Computed values

orthorhombic Na2Ge2S5 (space group Cmcm, orthorhombic) / DFT-r2SCAN / electrons per atom (filled shells, Ge 4s) 1.2 / band centre from the valence band top (filled shells, Ge 4s) -9.72 eV / electrons per atom (filled shells, Ge 4p) 2.2 / electrons per atom (filled shells, S 3p) 4.7 / band centre from the valence band top (filled shells, S 3p) -1.72 eV
monoclinic C8H6Cl2Cu2N4 (space group P21/c, monoclinic) / r2SCAN+rVV10 / electrons per atom (filled shells, H 1s) 0.6 / band centre from the valence band top (filled shells, H 1s) -7.22 eV / electrons per atom (filled shells, Cl 3p) 5.7 / band centre from the valence band top (filled shells, Cl 3p) -2.97 eV
monoclinic In7Ga3Sn2 (space group P2/m, monoclinic) / DFT-r2SCAN / electrons per atom (filled shells, Ga 4p) 2.1 / band centre from the Fermi level (filled shells, Ga 4p) -3.57 eV / electrons per atom (filled shells, Sn 5s) 1.4 / band centre from the Fermi level (filled shells, Sn 5s) -6.82 eV / electrons per atom (filled shells, Sn 5p) 2.4 / band centre from the Fermi level (filled shells, Sn 5p) -3.14 eV
orthorhombic Rb2Zn5Sb4 (space group Cmcm, orthorhombic) / r2SCAN+rVV10 / electrons per atom (filled shells, Sb 5p) 4.6 / band centre from the Fermi level (filled shells, Sb 5p) -2.59 eV
monoclinic Na2Pr4O2Cl9 (space group P21/m, monoclinic) / DFT-r2SCAN / electrons per atom (filled shells, Pr 5d) 1.4 / band centre from the valence band top (filled shells, Pr 5d) -5.82 eV / electrons per atom (filled shells, O 2p) 4.8 / band centre from the valence band top (filled shells, O 2p) -5.72 eV / electrons per atom (filled shells, Cl 3p) 5.5 / band centre from the valence band top (filled shells, Cl 3p) -5.81 eV
monoclinic Sc2(SeO3)(SeO4)(TeO3) (space group P21/c, monoclinic) / DFT-r2SCAN / electrons per atom (filled shells, Se 4p) 1.7 / band centre from the valence band top (filled shells, Se 4p) -5.35 eV / electrons per atom (filled shells, O 2p) 4.9 / band centre from the valence band top (filled shells, O 2p) -2.53 eV
orthorhombic LuThPt2 (space group Amm2, orthorhombic) / DFT-r2SCAN / electrons per atom (filled shells, Th 5f) 0.6 / band centre from the Fermi level (filled shells, Th 5f) -2.52 eV / electrons per atom (filled shells, Pt 5d) 8.9 / band centre from the Fermi level (filled shells, Pt 5d) -3.78 eV
hexagonal La3RhCu2In3 (space group P-62m, hexagonal) / DFT-r2SCAN / electrons per atom (filled shells, La 5d) 2.2 / band centre from the Fermi level (filled shells, La 5d) -2.01 eV / electrons per atom (filled shells, La 4f) 0.2 / band centre from the Fermi level (filled shells, La 4f) -1.36 eV / electrons per atom (filled shells, Rh 4d) 8.4 / band centre from the Fermi level (filled shells, Rh 4d) -2.13 eV
orthorhombic Sc2ZrIr3 (space group Cmmm, orthorhombic) / DFT-r2SCAN / electrons per atom (filled shells, Sc 3d) 1.8 / band centre from the Fermi level (filled shells, Sc 3d) -3.17 eV / electrons per atom (filled shells, Zr 4d) 3.0 / band centre from the Fermi level (filled shells, Zr 4d) -3.69 eV / electrons per atom (filled shells, Ir 5d) 8.0 / band centre from the Fermi level (filled shells, Ir 5d) -3.37 eV
TbFe2Ge2 (space group I4/mmm) / DFT-r2SCAN / electrons per atom (filled shells, Tb 5d) 2.3 / band centre from the Fermi level (filled shells, Tb 5d) -2.77 eV / electrons per atom (filled shells, Fe 3d) 6.7 / band centre from the Fermi level (filled shells, Fe 3d) -2.75 eV / electrons per atom (filled shells, Ge 4s) 1.4 / band centre from the Fermi level (filled shells, Ge 4s) -9.39 eV
orthorhombic Tl5OCl2F (space group Cmc21, orthorhombic) / r2SCAN+rVV10 / electrons per atom (filled shells, Tl 6s) 1.7 / band centre from the valence band top (filled shells, Tl 6s) -3.95 eV / electrons per atom (filled shells, Tl 6p) 0.8 / band centre from the valence band top (filled shells, Tl 6p) -3.21 eV / electrons per atom (filled shells, O 2p) 4.9 / band centre from the valence band top (filled shells, O 2p) -1.61 eV
monoclinic Ca4HgCl8 (space group C2/m, monoclinic) / r2SCAN+rVV10 / electrons per atom (filled shells, Hg 5d) 10 / band centre from the valence band top (filled shells, Hg 5d) -3.96 eV / electrons per atom (filled shells, Cl 3p) 5.8 / band centre from the valence band top (filled shells, Cl 3p) -3.21 eV
cubic SrAu4In (space group F-43m, cubic) / DFT-r2SCAN / electrons per atom (filled shells, Au 5d) 9.7 / band centre from the Fermi level (filled shells, Au 5d) -4.52 eV / electrons per atom (filled shells, In 5s) 1.6 / band centre from the Fermi level (filled shells, In 5s) -5.05 eV / electrons per atom (filled shells, In 5p) 2.5 / band centre from the Fermi level (filled shells, In 5p) -2.53 eV
orthorhombic Ca2GeS4 (space group Ama2, orthorhombic) / DFT-r2SCAN / electrons per atom (filled shells, Ge 4s) 1.2 / band centre from the valence band top (filled shells, Ge 4s) -9.64 eV / electrons per atom (filled shells, Ge 4p) 2.2 / electrons per atom (filled shells, S 3p) 5.0 / band centre from the valence band top (filled shells, S 3p) -1.74 eV
hexagonal Mg14ZrZn (space group P-6m2, hexagonal) / DFT-r2SCAN / electrons per atom (filled shells, Zr 4d) 4.0 / band centre from the Fermi level (filled shells, Zr 4d) -1.03 eV / electrons per atom (filled shells, Zn 3d) 10 / band centre from the Fermi level (filled shells, Zn 3d) -7.38 eV
C12H16GaNO5W (space group P-1) / r2SCAN+rVV10 / electrons per atom (filled shells, N 2p) 3.4 / band centre from the valence band top (filled shells, N 2p) -5.32 eV / electrons per atom (filled shells, H 1s) 0.8 / band centre from the valence band top (filled shells, H 1s) -4.51 eV / electrons per atom (filled shells, Ga 4s) 0.9 / band centre from the valence band top (filled shells, Ga 4s) -6.07 eV
rhombohedral YScTeSe (space group R3m, rhombohedral) / DFT-r2SCAN / electrons per atom (filled shells, Y 4d) 2.3 / electrons per atom (filled shells, Sc 3d) 2.0 / band centre from the Fermi level (filled shells, Sc 3d) -2.58 eV / electrons per atom (filled shells, Te 5s) 1.7 / band centre from the Fermi level (filled shells, Te 5s) -12.56 eV / electrons per atom (filled shells, Te 5p) 4.6
triclinic PbBi6O4(PO4)4 (space group P-1, triclinic) / DFT-r2SCAN / electrons per atom (filled shells, Bi 6p) 1.3 / band centre from the valence band top (filled shells, Bi 6p) -3.70 eV / electrons per atom (filled shells, P 3p) 1.0 / band centre from the valence band top (filled shells, P 3p) -5.06 eV / electrons per atom (filled shells, O 2p) 5.0 / band centre from the valence band top (filled shells, O 2p) -2.72 eV
Al(OH)2Br·2H2O (space group C2/c) / r2SCAN+rVV10 / electrons per atom (filled shells, Al 3p) 0.7 / band centre from the valence band top (filled shells, Al 3p) -4.15 eV / electrons per atom (filled shells, O 2p) 5.1 / band centre from the valence band top (filled shells, O 2p) -3.57 eV / electrons per atom (filled shells, H 1s) 0.4 / band centre from the valence band top (filled shells, H 1s) -6.47 eV
Y3PdPtAgIn3 (space group P-6) / DFT-r2SCAN / electrons per atom (filled shells, Ag 4d) 9.7 / band centre from the Fermi level (filled shells, Ag 4d) -5.53 eV / electrons per atom (filled shells, In 5s) 1.2 / band centre from the Fermi level (filled shells, In 5s) -5.86 eV / electrons per atom (filled shells, In 5p) 2.4 / band centre from the Fermi level (filled shells, In 5p) -2.41 eV
orthorhombic Y4InTe3 (space group Cmmm, orthorhombic) / r2SCAN+rVV10 / electrons per atom (filled shells, Te 5s) 1.6 / band centre from the Fermi level (filled shells, Te 5s) -12.64 eV / electrons per atom (filled shells, Te 5p) 4.5 / band centre from the Fermi level (filled shells, Te 5p) -4.29 eV
monoclinic KRhHfS3 (space group P21/m, monoclinic) / DFT-r2SCAN / electrons per atom (filled shells, K 3p) 6.0 / band centre from the Fermi level (filled shells, K 3p) -14.45 eV / electrons per atom (filled shells, Rh 4d) 8.1 / band centre from the Fermi level (filled shells, Rh 4d) -2.82 eV / electrons per atom (filled shells, Hf 5d) 2.7 / electrons per atom (filled shells, S 3p) 4.7
SmPdAl (space group Pnma) / DFT-r2SCAN / electrons per atom (filled shells, Sm 5d) 2.2 / band centre from the Fermi level (filled shells, Sm 5d) -2.48 eV / electrons per atom (filled shells, Pd 4d) 9.2 / band centre from the Fermi level (filled shells, Pd 4d) -3.86 eV / electrons per atom (filled shells, Al 3p) 2.2 / band centre from the Fermi level (filled shells, Al 3p) -2.64 eV
tetragonal Au6GaBi (space group P4/mmm, tetragonal) / DFT-r2SCAN / electrons per atom (filled shells, Au 5d) 9.7 / band centre from the Fermi level (filled shells, Au 5d) -4.62 eV / electrons per atom (filled shells, Ga 4s) 1.4 / band centre from the Fermi level (filled shells, Ga 4s) -6.91 eV / electrons per atom (filled shells, Ga 4p) 2.3 / band centre from the Fermi level (filled shells, Ga 4p) -4.42 eV